Computed values

## Pt2 Rh1 Sn2 (P-3m1)
r2SCAN meta-GGA results
remark: without LO-TO splitting
highest zone-center phonon: 195 cm-1